Au atom occupying an Ta site in amorphous Ir45Ta55, averaged over the different sites; RPBE on r²SCAN geometries (remark: not checked against measurements; a learned potential made the glass; only 1 site gave a value; sites were chosen for an easy hop of the host's atom); vacancy binding energy, Eb, with a neighbouring Ta vacancy (positive if attractive) -0.04 eV; energy barrier for hopping into an adjacent Ta vacancy 0.06 eV
vapor-phase reaction of the amidinate Rh(Me-amd)(CO) with H2S yielding RhH(Me-amd)(SH)(CO), Me-amd: N,N'-dimethylacetamidinate; ωB97X-D3(BJ); TS entropy at 298 K and 1 bar relative to separated reactants (singlet pathway, step 2 of 2) -162.2 J/(mol K); change in zero-point energy from the free reactants to the transition state of step 2 of 2 on the singlet surface 3.2 kJ/mol
zinc-blende BP (space group F-43m), boron-site scandium (Sc_B); DD-RSH-CAM (remark: less sure for a partly filled d or f shell); charge-state transition level (0/+1) referenced to the VBM 0.56 eV; donor ionization energy (0/+1) 1.39 eV
amorphous In-Ga-Zn oxide (In:Ga:Zn = 3:2:1), O atom (bonded to 3 In and 1 Ga; 3.96 Å from the defect) at an O vacancy (charge 0; the missing O was bonded to 3 In; nearest metals In at 1.9 Å, In at 1.9 Å, In at 2.5 Å, In at 3.0 Å and Ga at 3.4 Å); LAK on r²SCAN geometries (remark: such values missed their lab check; a learned potential made the glass); ¹⁷O quadrupole coupling constant (C_Q) 3.05 MHz
cubic GaSb (space group F-43m), Ga primary knock-on atom (PKA), primary knock-on atom with 4 bonds to antimony, 0 K simulation cell of 144 atoms, launched roughly 3° off [110] and 38° from head-on toward a bonded neighbor, launch line passing 0.2 Å from the gallium atom 4.3 Å ahead; r²SCAN molecular dynamics (remark: not checked against measurements; from the kinematics of one head-on collision with a free atom); threshold H ion energy for any lasting displacement damage 141 eV; threshold He ion energy for any lasting displacement damage 38.6 eV; threshold B ion energy for any lasting displacement damage 17.1 eV; threshold F ion energy for any lasting displacement damage 11.8 eV; threshold Ar ion energy for any lasting displacement damage 8.56 eV; threshold As ion energy for any lasting displacement damage 7.94 eV
chlorine migration along a Σ5 [001](310) symmetric tilt grain boundary of bcc-W; GGA-PBEsol (remark: the same calculation in r2SCAN missed its lab check); activation energy for diffusion along [001] (including any defect formation energy) 1.14 eV; activation energy for diffusion along [1-30] (including any defect formation energy) 1.14 eV; activation energy difference relative to bulk diffusion, along the easiest direction -2.89 eV; Qgb − Qv + E_seg (minimum over directions, E_seg < 0 for segregation) -4.76 eV
N_O in amorphous Ga-Zn oxide (Ga:Zn = 5:1), mean value over the sites; DD-PBE0 (remark: a learned potential made the glass; not checked against measurements, and a related check on crystals missed; a single hole may be bound too weakly); effective electron correlation energy (U) 0.14 eV
amorphous hydrogenated silicon with 10 at.% hydrogen content (simulated as H12Si108), one Xe atom, guest stationary in the most stable position of one cell, its centre 2.47 Å from the nearest atom of the empty glass, nearest guest–host pair Xe–H at 2.77 Å; r²SCAN+rVV10 (remark: a learned potential made the glass); net Bader charge of the xenon atom 0.02 e; largest atomic displacement u_max (glass atoms only) 0.34 Å; E_strain (glass) 0.15 eV
freestanding (001)-oriented antipolar Pbca Hf0.5Zr0.5O2 thin film with a thickness of 6 cation layers, indexed on a 10.0 × 5.2 × 5.1 Å cell, Hf and Zr in alternate planes, bare, doped with 1 Si for Hf per 53 Å² cell, dopants in the second cation layer; LDA on r²SCAN+rVV10 geometries (remark: the same calculation in r2SCAN+rVV10 missed its lab check); silicon segregation energy ΔE_seg (zero at the film center, negative = more stable) -1.040 eV per Si
extra Ba atom in porous organosilicate glass (SiCOH) with two methyl groups to three Si, in charge state +2, EF = (E_VBM + E_CBM)/2, averaged over the most favourable site per cell; r2SCAN meta-GGA (remark: not checked against measurements; the glass is a bond-switching model); solution energy referenced to bulk Ba -1.36 eV; solution energy relative to an isolated Ba atom -3.37 eV
aqueous conversion of [Mn(NH3)5(H2O)]³⁺ (octahedral, quintet) to [Mn(NH3)5]³⁺ (square pyramidal, quintet), water in the balanced reaction taken as liquid; r²SCAN-D4/SMD//B3LYP-D4 with no outer waters (remark: not checked against measurements); change in standard Gibbs free energy at 25 °C 22.7 kJ/mol
bare, unpassivated (-111) surface of the monoclinic polymorph of ZrO2, Cl atom (bonded to Si; Cl-Si 2.21 Å) of intact adsorbed Si2Cl6, at a coverage of 0.75/nm²; HSE06 ΔSCF on r²SCAN+rVV10 geometries (remark: not checked against measurements; at best metastable, as a reacted form is lower); Cl 2p3/2 XPS chemical shift referenced to the Cl atom bonded to Si in the free Si2Cl6 molecule -3.21 eV